With DFT-PBEsol, we obtain for Sc6TeSe12 in R-3 (remark: without LO-TO splitting) a highest Γ-point phonon frequency of 246 cm^-1.
With DFT-PBEsol, we obtain for ordered LaW2Si0.5Ge1.5C in I4mm (-1.6% uniaxial strain along [110]) (remark: without LO-TO splitting) a highest Γ-point phonon frequency of 803 cm^-1.
Calculations on copper germanium sulphide in Imm2 with DFT (r2SCAN) (remark: without LO-TO splitting) yield a highest Γ-point phonon frequency of 397 cm^-1.
Calculations on ordered Sn2.5Si1.5C in R3m with DFT (r2SCAN) (remark: without LO-TO splitting) yield a highest Γ-point phonon frequency of 656 cm^-1.
With DFT (r2SCAN), we obtain for CaNiF6 in R-3 (+4.5% uniaxial strain along [1-100]) (remark: without LO-TO splitting) a highest Γ-point phonon frequency of 643 cm^-1.
Calculations on ordered In0.4Al0.6As0.6P0.4 in R3m (at 4.5 GPa) with DFT-PBEsol (remark: without LO-TO splitting) yield a highest Γ-point phonon frequency of 470 cm^-1.
With DFT-PBEsol, we obtain for Ga4N2PSb in Cm (remark: without LO-TO splitting) a highest Γ-point phonon frequency of 659 cm^-1.
Calculations on ScIrGa2 in Cmcm (-1.5% uniaxial strain along [010]) with PET-OMat-S (machine-learned potential) (remark: without LO-TO splitting) yield a highest Γ-point phonon frequency of 227 cm^-1.